1. an isolated pair of neutral Tc and Hg atoms, lowest electronic state found, spin-unrestricted: scalar-relativistic Hartree-Fock (remark: unlike r2SCAN's) net number of unpaired spins at a separation of 0.4 Å 5, net number of unpaired spins at a separation of 0.6 Å 3, net number of unpaired spins at a separation of 0.7 Å 3, net number of unpaired spins at a separation of 1.6 Å 5, net number of unpaired spins at a separation of 1.8 Å 5, net number of unpaired spins at a separation of 2.6 Å 7
2. the reaction Al(CH3O)(CH3)* → Al(CH3)* + CH3O* on Al-terminated Al3Ta(110): optB88-vdW//rev-vdW-DF2 (remark: this method puts whole depositions too far uphill) reaction energy at infinite separation of the adsorbed species 0.67 eV
3. wurtzite GaN in P63mc, vacancy of Ga next to interstitial H, charge 0, spin 1, about Cs symmetry, nucleus: Ga with 4 N at 1.89 to 1.98 Å, 4.7 Å from the atom with the most spin: r2SCAN on HSE06 geometries e²qQ/h for ⁶⁹Ga -18.8 MHz, Voronoi spin population of the atom 0.002 electrons
4. bare, unpassivated (100) TiN, N atom (in C6H18HfN3; bonded to 2 C and Hf) of the adsorbed product of the step Hf(NMe2)4 → Hf(NMe2)3* + NMe2*, adsorbate coverage of 0.86 per nm²: r2SCAN on r2SCAN+rVV10 geometries (remark: the program warned about the relaxation's electronic state; the product may have lower forms; the hole is probably overscreened in this small cell) Bader charge on N in the core-hole state, including the charge of the hole -1.20 e, increase in the adsorbate's Bader electron population with the core hole (an overestimate of the charge transfer) 0.71
5. gaseous AlMe2(CH2Ph), name: (benzyl)dimethylaluminium: ωB97M-V//ωB97X-D3(BJ) C 2p character of the orbital vacated on vertical ionization 90 %, r.m.s. radius of the orbital that loses an electron on vertical ionisation 2.2 Å
6. corundum-type Ga₂O₃, interstitial hydrogen atom: HSE06 + a hydrogenic model with r2SCAN's band mass (remark: the host's gap may be too narrow) (+/0) CTL above the VBM 4.62 eV, (+/0) CTL below the CBM 0.02 eV
7. Si₂CN₄ in No. 41, aluminum on the carbon site: DFT (r2SCAN) nearest-neighbour Al–N distance, charge state +3 1.93 Å, off-center distance of the Al dopant, charge state +3 2.87 Å, nearest-neighbour Al–N distance, charge state +1 1.74 Å, off-center distance of the Al dopant, charge state +1 0.99 Å, nearest-neighbour Al–N distance, charge state 0 1.72 Å, off-center distance of the Al dopant, charge state 0 0.97 Å
8. hydroxylated α-Al2O3(0001), with 15.3 bridging OH per nm², band of the antisymmetric Si-H stretch of SiH3 bonded to O (2 modes per cell) at the reacting site after the step O-H* + SiH3(NSi2H6) → O-SiH3* + disilazane, 1.4 nm² cell: DFT (PBEsol) (remark: the product may have lower forms) mean internuclear distance r of the bonds taking part in the stretch 1.504 Å